1. LiTlCd2F4Cl2 (I4mm), at 1 GPa: r2SCAN (remark: without LO-TO splitting) highest optical phonon frequency at Γ 464 1/cm
2. Na₄HF₃ (No. 221): PBEsol static dielectric constant ε_0 6.1
3. GeSi2 (Imma), -1% biaxial strain in the (001) plane: Tersoff (force field) strain energy per atom 1.946 meV/atom, half-trace of the in-plane stress tensor (compression negative) -1.507 GPa
4. Li₂SrGeSe₂S₂ (No. 42): r2SCAN V/N 22.6 Å³ per atom
5. In3Al2GaSb6 (P31m): sX-LDA V/N 30.7 Å³ per atom
6. sodium rhodium telluride NaRhTe₂ (No. 164): GW (G0W0@r2SCAN) calculated energy gap 0.97 eV
7. potassium thallium indium bromide K₂TlInBr₄ (No. 10): evGW@r2SCAN calculated E_g^dir 5.071 eV
8. ordered Cs₀.₅Rb₀.₅LiZnO₂ (No. 21), -1% uniaxial strain along [001]: PBEsol (remark: without LO-TO splitting) highest optical phonon frequency at Γ 554 1/cm
9. Mg3NP (Pm-3m): DSH calculated energy gap 2.67 eV
10. AsAt₃ (No. 148), at 3 GPa: r2SCAN+rVV10 V/N 35.2 Å³ per atom
11. barium platinum selenide Ba₂PtSe (No. 166): HSE12s calculated energy gap 2.01 eV
12. HfW (P4/nmm): rSCAN V/N 18.5 Å³ per atom
13. ordered BaAgBiSe₂.₅S₀.₅ (No. 6): HSE06 calculated density 6.426 g/cm^3, nearest-neighbor distance averaged over all atoms 2.855 Å, unit-cell parameter a 8.810 Å, b-axis length 4.285 Å, lattice parameter c 9.443 Å, conventional unit cell angle β 104.5 °
14. ordered Ca₂NCl₀.₅I₀.₅ (No. 187), -1% uniaxial strain along [11-20]: HSE06 calculated energy gap 3.40 eV
15. TaMoS₃Te (No. 156), -1% biaxial strain in the (0001) plane: r2SCAN+D3(BJ) (remark: doubtful: two programs disagree under rVV10) density of states within about 0.2 eV of the Fermi energy 0.303 states/eV per atom
16. Ba-Pt compound BaPt₃ (No. 166), -1.5% uniaxial strain along [11-20]: PBEsol calculated energy gap 0.00 eV